MgZn3Hf4N8 (space group C2, No. 5) / SevenNet-0+D3(BJ) (machine-learned potential) / G_VRH: 53.41 GPa / modulus of elasticity (Hill average): 144.0 GPa / highest Gamma-point phonon wavenumber of the calculated cell: 720.2 cm⁻¹ / energy relative to the composition-weighted average of ZnHfN2 and MgHfN2 in their I-42d forms: 2.047 meV per atom / VRH Poisson's ratio: 0.348 / longitudinal sound velocity vl (polycrystalline): 5.384 km/s
K5PtAuO2 (space group P4/mmm) / DFT-PBEsol / G_VRH: 12.79 GPa / modulus of elasticity (Hill average): 32.65 GPa / elastic tensor component C11: 49.21 GPa / elastic tensor component C12: 5.92 GPa
CaCu2Zn2 (space group I4/mmm, No. 139) / SevenNet-0 (machine-learned potential) / G_VRH: 14.60 GPa / modulus of elasticity (Hill average): 40.53 GPa / elastic tensor component C11: 79.18 GPa / elastic tensor component C12: 40.96 GPa / elastic tensor component C13: 56.43 GPa / elastic tensor component C33: 86.40 GPa
Sc2Hf2Co3 (space group R-3m, No. 166) / PET-OMat-S (machine-learned potential) / G_VRH: 49.16 GPa / modulus of elasticity (Hill average): 129.4 GPa / elastic tensor component C11: 178.5 GPa / elastic tensor component C12: 81.41 GPa / elastic tensor component C13: 90.22 GPa / elastic tensor component C33: 176.1 GPa